DFT results

Task: estimate the r2SCAN result for Mg2SiS4 (space group Fd-3m).
Answer: ε(0) 11.0

Q: What does PBEsol give for 8H-zinc sulphide?
A: The ε(0) is 9.0.
Experimentally, ZnS (phase not stated) has a static permittivity of 8.32 (298 K, eps11, clamped, at 10 kHz).